{"formula": "strontium thorium bromide SrThBr6", "case": "I(Br) defect (next to 2 Th) in a sheet, on 1 of 24 sublattice sites", "xc": "HSE06", "remark": "doubtful", "ionization potential [eV]": 7.16}
{"formula": "cesium manganese tin telluride Cs2MnSnTe4", "sg": "Fddd", "case": "(001)-oriented surface, d_slab = 19.0 Å", "xc": "PBEsol", "ionization potential [eV]": 4.13}
{"formula": "Ge5S2Se2Te", "sg": "Cm", "case": "(010)-oriented surface, d_slab = 5.9 Å", "xc": "HISS+SOC", "ionization potential [eV]": 5.05}
{"formula": "AcAt3", "case": "(0001)-oriented slab, ≈12 Å thick, At → Cl substitution at the outermost At sites", "xc": "sX-LDA", "ionization potential [eV]": 5.47}
{"formula": "thortveitite-type calcium pyroarsenate", "case": "(110)-oriented surface, d_slab = 16.6 Å", "xc": "PBEsol", "remark": "doubtful: the cells may differ in a second way, such as a distortion that only some of them made, so their differences needn't come from the stated change", "ionization potential [eV]": 6.65}
{"formula": "gallium indium arsenide GaInAs2", "sg": "Pmc2_1", "case": "(110)-oriented surface, d_slab = 3.6 Å", "xc": "HSE06", "ionization potential [eV]": 5.62}
{"formula": "Zn2Cd2S3Se", "sg": "R3m", "case": "(11-20)-oriented surface, d_slab = 8.0 Å", "xc": "PBEsol", "ionization potential [eV]": 5.92}
{"formula": "Ca2SrBaSb2O", "sg": "I4mm", "case": "(100)-oriented surface, d_slab = 4.8 Å", "xc": "HISS", "ionization potential [eV]": 2.68}
{"formula": "lithium hexafluorophosphate (LiPF6)", "sg": "Fm-3m", "case": "(001)-oriented surface, d_slab = 14.6 Å", "xc": "optB88-vdW", "ionization potential [eV]": 10.12}
{"formula": "magnesium mercury sulfide Mg2HgS3", "sg": "Fdd2", "case": "(010)-oriented surface, d_slab = 6.1 Å", "xc": "r2SCAN", "ionization potential [eV]": 6.29}
{"formula": "MoWS2Se2", "sg": "P2/m", "case": "two-dimensional crystal, 3-layer-thick film", "xc": "MS1", "remark": "doubtful", "ionization potential [eV]": 5.55}
{"formula": "Hg3S2Se", "sg": "P3m1", "case": "(11-20)-oriented surface, d_slab = 6.3 Å", "xc": "r²SCAN+D4", "ionization potential [eV]": 5.64}
{"formula": "Ag3AuSe2", "sg": "R32", "case": "(10-10) surface, 6.3 Å film", "xc": "r2SCAN", "ionization potential [eV]": 5.75}
{"formula": "lanthanum yttrium indium telluride La2YIn3Te6", "sg": "C2/m", "case": "(010)-oriented surface, d_slab = 13.3 Å", "xc": "BEEF-vdW", "ionization potential [eV]": 4.03}
{"formula": "YAsO", "sg": "Imm2", "case": "(100) surface, 3.9 Å film", "xc": "r2SCAN", "ionization potential [eV]": 4.15}
{"formula": "ScSH", "sg": "P-6m2", "case": "(11-20)-oriented surface, d_slab = 8.7 Å", "xc": "TASK", "ionization potential [eV]": 5.34}
{"formula": "La2OSe2", "sg": "Cmc2_1", "case": "(110)-oriented surface, d_slab = 4.0 Å", "xc": "HSE06", "ionization potential [eV]": 4.90}
{"formula": "sodium thallium aluminum fluoride NaTl2AlF6", "sg": "Fm-3m", "case": "(110)-oriented surface, d_slab = 5.9 Å", "xc": "LDA", "ionization potential [eV]": 7.21}
{"formula": "IrSbTe", "sg": "P2_13", "case": "(001)-oriented surface, d_slab = 12.8 Å", "xc": "r2SCAN", "ionization potential [eV]": 4.97}
{"formula": "MgLa2MnO6", "sg": "R-3", "case": "(11-20) surface, 5.5 Å film", "xc": "HISS", "ionization potential [eV]": 7.50}
{"formula": "bismuth gallium selenide BiGaSe3", "sg": "P2_1/m", "case": "(010)-oriented surface, d_slab = 15.6 Å", "xc": "LDA", "remark": "doubtful: the cells may differ in a second way, such as a distortion that only some of them made, so their differences needn't come from the stated change", "ionization potential [eV]": 5.35}
{"formula": "BiSBr", "sg": "P21/m", "case": "sheet, 1 layer", "xc": "TASK", "ionization potential [eV]": 6.94}
{"formula": "MgV2O2F8", "case": "neutral F vacancy (site 2 of 3) in a sheet, 26-atom cell", "xc": "SOGGA", "ionization potential [eV]": 6.21}
{"formula": "HfIn2SiO7", "sg": "Cm", "case": "(010)-oriented surface, d_slab = 8.8 Å", "xc": "mBEEF", "ionization potential [eV]": 7.32}
{"formula": "Ti2HfSiO8", "sg": "Imm2", "case": "(100)-oriented surface, d_slab = 9.6 Å", "xc": "PBEsol", "ionization potential [eV]": 7.40}
{"formula": "CdAg2SiSeTe3", "sg": "Cm", "case": "(010)-oriented surface, d_slab = 13.1 Å", "xc": "r²SCAN+D3(BJ)", "ionization potential [eV]": 5.42}
{"formula": "Ca5S4Se", "sg": "C2/m", "case": "(110) surface, 7.6 Å film", "xc": "r2SCAN", "ionization potential [eV]": 4.72}
{"formula": "cadmium mercury sulfide CdHg2S3", "sg": "Cmc2_1", "case": "(100)-oriented surface, d_slab = 6.2 Å", "xc": "r2SCAN", "ionization potential [eV]": 6.13}
{"formula": "LiGeBiTe3", "sg": "P3m1", "case": "(11-20)-oriented surface, d_slab = 6.4 Å", "xc": "LDA", "ionization potential [eV]": 5.03}
{"formula": "Sr3Al2Ge4", "sg": "C2/m", "case": "(110) surface, 3.9 Å film", "xc": "PBEsol", "ionization potential [eV]": 3.01}
{"formula": "Al2S2Se", "sg": "C2/m", "case": "two-dimensional crystal, 4-layer-thick film", "xc": "LDA", "ionization potential [eV]": 6.08}
{"formula": "strontium tin telluride SrSn2Te3", "sg": "C2/m", "case": "(010)-oriented surface, d_slab = 13.7 Å", "xc": "HISS", "ionization potential [eV]": 5.24}